Computed values

intermetallic Mo$_2$CrMn (Fm-3m)
functional: PBEsol
lowest Γ-point phonon frequency excluding acoustic modes (imaginary reported as negative): 141.6 cm^-1